DFT results

DFT (r2SCAN) predicts that monoclinic Au2 Ba8 Ni1 (space group C2/m) has a gold electric field gradient (V$_{zz}$) of -7.74 ×10²¹ V/m² and a gold electric field gradient (EFG) asymmetry parameter of 0.31.

DFT (r2SCAN) gives LaAgAu (space group P-6m2) a gold electric field gradient (V$_{zz}$) of 29.8 ×10²¹ V/m², a gold electric field gradient (EFG) asymmetry parameter of 0.00, a magnitude of e²qQ/h at the Au site of 394 MHz and a maximum gold nuclear quadrupole resonance (NQR) frequency of 197 MHz.